Simulation summary

With r2SCAN on HSE06 geometries, we obtain for a defect pair of a substitutional Si impurity at the Hf site and a substitutional W impurity at the Hf site (Si_Hf–W_Hf) in ordered Hf0.5Zr0.5O2 (#7) (polar orthorhombic phase, Hf and Zr in alternate (001) planes, charge 0, spin 1, about C1 symmetry, nucleus: O with 1 W at 2.06 Å, 1 Hf at 2.10 Å and 1 Zr at 2.14 Å, 2.06 Å from the atom with the most spin) (remark: in a test radical the isotropic part was over 25% off the all-electron value) an isotropic part of the ¹⁷O hyperfine tensor of -1.80 MHz and an anisotropic ¹⁷O hyperfine coupling constant b (A∥ = a + 2b) of 1.84 MHz.
With PBEsol on HSE06 geometries, we obtain for Ge on Y's site next to Ge on Y's site in cubic Y2O3 (Ia-3) (charge -1, spin 1/2, on the Y site with 6 O at a mean 2.28 Å and the Y site with 6 O at a mean 2.28 Å, about C1 symmetry, nucleus: O with 3 Y at 2.17 to 2.21 Å, 2.75 Å from the atom with the most spin) (remark: this charge is never the stable one) an isotropic part of the ¹⁷O hyperfine tensor of -13.8 MHz, an anisotropic ¹⁷O hyperfine coupling constant b (A∥ = a + 2b) of -4.69 MHz, a quadrupolar coupling constant χ of oxygen-17 of 0.91 MHz and a ∫(ρ↑ − ρ↓) dV over the atom's Voronoi cell of 0.036 electrons.